DFT results

Task: estimate the MACE-MPA-0+D3(BJ) (machine-learned potential) result for Sn2La3BiPb2O12 (R3).
Answer: atomic volume 16.0 Å^3/atom

Task: estimate the HISS result for the (110) surface of BaMgH4 (Cmcm) (3.9 Å film).
Answer: theoretical smallest direct gap 4.312 eV

Q: What does LDA give for a CsInBr3(10-10) slab (R-3) (4.7 Å film)?
A: The theoretical bandgap is 1.79 eV.

Task: estimate the AM05 result for TaVSi2AsP (P4mm).
Answer: density of states within about 0.4 eV of the Fermi energy 0.282 states/eV per atom

Q: What does r²SCAN give for a (110) film of Fe3PtNi2 (about 7 Å thick (on the ordered crystal's own axes))?
A: The theoretical bandgap is 0.00 eV.

Task: estimate the PBEsol result for a CaScB4(11-20) slab (P6/mmm) (9.5 Å film).
Answer: workfunction 3.15 eV

Q: What does HSE06 give for a gold dopant on a nickel site (site 2 of 3) in CoNi5 (Cmmm) (1 in 30) (remark: doubtful: the cells may be in different spin or electronic states, so their differences needn't come from the stated change)?
A: The density of states within about 0.4 eV of the Fermi energy is 0.336 states/eV per atom, the spin polarization P close to the Fermi level is -37.94 %, the total magnetization of the cell is 34.41 μ_B and the maximum local spin moment is 2.246 μ_B.

Task: estimate the HSE06 result for a Na2AgAuTe2(11-20) slab (P-6m2) (4.7 Å film).
Answer: IP 4.82 eV

Task: estimate the HSE06 result for a BaCrS2(001) slab (P4/nmm) (9.0 Å film) (remark: doubtful).
Answer: electron affinity χ 2.64 eV

Q: What does optB88-vdW give for a HfNiGa(10-10) slab (P-62m) (5.9 Å film)?
A: The density of states within about 0.2 eV of the Fermi energy is 1.053 states/eV per atom.

Task: estimate the PBEsol result for Ta3W4Mo2 (P-3m1).
Answer: density of states within about 0.4 eV of the Fermi energy 0.500 states/eV per atom

Q: What does r2SCAN+rVV10 give for a Ti5In2Bi(100) slab (I4/mmm) (6.3 Å film)?
A: The density of states within about 0.2 eV of the Fermi energy is 1.174 states/eV per atom.

Task: estimate the r²SCAN result for HfSTe (P3m1) (remark: doubtful: the gap is so narrow that the bands may be crossed or inverted).
Answer: theoretical smallest direct gap 0.795 eV

Q: What does PBEsol give for ordered YSn0.75Si1.25 (C2)?
A: The polycrystalline shear wave velocity is 1.957 km/s and the ΘD (elastic) is 233.4 K.

Task: estimate the PET-MAD-S 1.6+D3(BJ) (machine-learned potential) result for a neutral selenium vacancy defect (site 2 of 4) in KLaGeSe4 (P21) (28-atom cell, from the pure elements).
Answer: defect formation energy 1.63 eV

Task: estimate the HSE06 result for a neutral Y vacancy (site 2 of 2) in Y6As5S (C2/m) (36-atom cell, from the pure elements) (remark: doubtful: it includes the strain energy of another functional's geometry).
Answer: defect formation energy 4.92 eV